## IrCuMo4WTa [Pmm2]
DFT (r2SCAN) results
density: 13.59 g/cm³
mean distance to the nearest neighbour: 2.541 Å
lattice constant a: 4.931 Å
lattice constant b: 4.951 Å
lattice constant c: 5.026 Å
mean distance from the Cu site to its 12 nearest neighbours: 2.775 Å

## Ir4CuAuZn6 [C2/m], Immm order
DFT (r2SCAN) results
volume: 13.7 Å³/atom

## Sn2S3 [R-3m]
MS-B86bl results
remark: doubtful: it includes the strain energy of another functional's geometry
energy of formation: -0.27 eV/atom
expt.: Sn2S3 (Pnma): formation enthalpy = -0.546 eV/atom (298 K)

## BaSCl [C2/m]
DFT (LDA) results
mean electron mass: 1.02 m_e